crystal, space group, method, colour CIELAB (L*), colour CIELAB (a*), colour CIELAB (b*), colour CIELAB (C*)
Pt6Zn5Si, Immm, r2SCAN, 78, 2, 8, 8
tetragonal Zn2YSi2, I4/mmm, r2SCAN, 81, 2, 6, 6
tetragonal GaIr2CaGe, P4/nmm, r2SCAN, 78, 1, 2, 3
orthorhombic PdRhCa2P2, Pmc21, r2SCAN, 75, -1, 3, 3
tetragonal VNbB, I4/mmm, r2SCAN, 79, -1, 4, 4
BaPtBiAs, Cmcm, r2SCAN+rVV10, 73, 2, 0.00, 2
monoclinic Zn2Pt6Pd, C2/m, r2SCAN, 84, 1, 5, 5
orthorhombic AuAsTe, Ima2, r2SCAN+rVV10, 76, 2, -5, 5
trigonal Zr2Te2Se, P-3m1, r2SCAN+rVV10, 71, 4, 0.00, 4
cubic SnIr6La12, Im-3, r2SCAN, 77, 1, 3, 4
monoclinic Ga8Ag2Rh, C2/m, r2SCAN, 87, -1, 1, 1
Ni5ZnAl4, P4/mmm, r2SCAN, 69, 7, -4, 8